Simulation summary

SnO, Cl migration by the interstitial mechanism, tetragonal, charge -1 / RPA+ on HSE06's orbitals (remark: this method missed its lab check) / (0 0 1) in-plane migration barrier 0.09 eV
zinc-blende Si$_{0.5}$Ge$_{0.5}$, F–O complex (F$_\text{i}$–O$_\text{i}$), ordered alloy structure / HSE06 hybrid DFT (remark: F_i can rearrange into a lower defect) / E$_{bind}$ (isolated defects minus complex) for E$_F$ = E$_v$ + E$_g$/2 0.60 eV / E$_{bind}$ (isolated defects minus complex) for n-type limit, E$_F$ = E$_c$ 0.60 eV / E$_{bind}$ (isolated defects minus complex) for neutral pair from neutral constituents 0.80 eV
YbAl$_2$Ge$_2$ in No. 164, (10-12) surface, top layer Ge, then Al / r2SCAN meta-GGA / work function Φ 4.28 eV
famatinite Cu$_3$SbS$_4$ in No. 121, (001) surface, top layer half a layer of Cu, then 2 S / r2SCAN meta-GGA / work function Φ 4.92 eV
ordered Cd$_{0.5}$Zn$_{0.5}$S in No. 33, substitutional Li on the Zn site (LiZn), growth conditions most conducive to defect formation / r2SCAN with HSE06 band edges (remark: further charges may be stable) / formation energy with the Fermi level at midgap 0.18 eV
TiW in No. 59, (001) surface, top layer 2 Ti, then TiW / r2SCAN meta-GGA / surface energy σ 2.35 J m-2
SrBiSe$_2$F in No. 129, Se vacancy (VSe), 2c position, (x, y, z) = (0.25, 0.25, 0.81), growth chemical potentials minimizing the defect's E$_{form}$ / r2SCAN+rVV10 with HSE06 band edges (remark: further charges may be stable; By its imaginary polar vibration the perfect crystal would distort at 0 K, and these numbers are for the undistorted form) / charge-state +2 formation energy (E$_F$ at the VB maximum) -0.82 eV / charge-state +1 formation energy (E$_F$ at the VB maximum) 0.17 eV / charge-state 0 formation energy (E$_F$ at the VB maximum) 1.17 eV
MnP-type NiSi in Pnma, dilute In solute / r2SCAN meta-GGA (remark: it replaces Si) / dissolution enthalpy under solute-saturated conditions 0.93 eV / change in volume on solute incorporation 8.4 Å³ per solute atom
AgV$_3$O$_8$ in No. 11, (001) surface, top layer O, then V, from the bulk band edges / HSE06 hybrid DFT / IP 8.46 eV
Lu4Hf3O12 in P-1, O vacancy, site 2i at 0.17 0.43 0.57, in the growth that favours it most / r2SCAN with HSE06 band edges (remark: further charges may be stable) / charge-state +2 formation energy (E$_F$ at the VB maximum) -6.90 eV / charge-state +1 formation energy (E$_F$ at the VB maximum) -3.10 eV / charge-state 0 formation energy (E$_F$ at the VB maximum) 1.04 eV
Ti3NiAl2N in Fd-3m, neutral Al vacancy, Al-rich / r2SCAN meta-GGA / formation energy 3.24 eV
Nb$_2$P$_5$ in No. 62, (101) surface, top layer half a layer of P, then P, 2 P, Nb, half a layer of P and Nb and, on the other side, top layer half a layer of P, then P, Nb, half a layer of P and Nb / r2SCAN meta-GGA / avg. surface energy γ$_s$ 1.17 J m-2 / mean tensile surface stress τ (in-plane average) 2.9 N/m